When a (111) slab of Sr4Cu2O7 (C2/m, No. 12) is calculated with r2SCAN, the surface energy γ is 0.68 J/m^2.